Compound & Space group & System & Theory & Remark & Result \\
\hline
ZrH$_2$As$_2$O$_6$ & P$\bar{3}$m1 & - & HSE & - & calculated direct gap E$_g$^dir 6.09 eV \\
FeAs$_2$O$_6$ & P$\bar{3}$1m & - & r²SCAN & - & net spin moment 0.00 Bohr magnetons per atom \\
stannite-type InZn$_2$CuS$_4$ & - & - & HSE06+D3 & - & net spin moment 0.00 Bohr magnetons per atom \\
Ti$_3$Pb$_2$O$_8$ & C2/m & Y at the Ti position & r2SCAN+rVV10, against HSE06's band edges & - & depth of the donor charge transition level from the CBM 2.56 eV; acceptor level above the VBM 0.26 eV; energy separation between the deepest defect level and the nearest band edge 0.26 eV \\
Ag$_3$PSe$_4$ & Pmn2$_1$ & - & G0W0 from r2SCAN (with r2SCAN's spin-orbit coupling added) & - & calculated energy of the minimum direct gap above E$_g$ in G₀W₀ with SO coupling 0.19 eV \\
orthorhombic TiY$_2$O$_5$ & Pnma & - & r2SCAN+rVV10 & - & net spin moment 0.00 Bohr magnetons per atom \\
L10 GaTi & - & - & r²SCAN & - & mass density 6.33 g/cm3; energy of cohesion 4.29 eV per atom; electronic density of states at the Fermi level N(E$_F$) 0.611 per eV per atom \\
Au$_2$Sr & Imma & - & r²SCAN & - & average vacancy-set energy 1.01 eV \\
ScEr$_7$Na$_{24}$Br$_{48}$ & P$\bar{1}$ & - & r2SCAN+rVV10 & 4f moments left out & net spin moment 0.00 Bohr magnetons per atom \\
Pt$_3$Ta$_2$S$_8$ & Pbam & neutral S vacancy, S-rich regime & r²SCAN & - & E$_f$ 2.33 eV \\
Ag2O3 & Fdd2 & - & HSE & - & calculated direct gap E$_g$^dir 1.96 eV \\
Hf$_2$ScN$_3$ & P$\bar{3}$m1 & - & GGA-PBEsol & - & mean atomic volume 11.3 A^3/atom \\